r2SCAN+D3(BJ)-ATM predicts that KAgC2 (P4/mmm) (-2.25% biaxial strain in the (110) plane) has a total energy per atom referenced to zero strain of 14.18 meV/atom and an average in-plane stress (σ_xx + σ_yy)/2 (tensile > 0) of -4.594 GPa.
PBEsol predicts that B₃PAsSb (P3m1) has a calculated lowest direct band-gap energy E_dir of 1.510 eV.
PBEsol gives Rb₂AuAs (Cmcm) (at the lattice parameters of Cs₂AuAs) (remark: doubtful) a static dielectric constant ε_0 of 15.
HSE06+D3(BJ) gives HSbS₂ (C2/m) (biaxially strained by +2.4% in the (010) plane) (remark: without LO-TO splitting) a highest phonon wavenumber at q = 0 (without LO–TO splitting) of 2629 cm-1.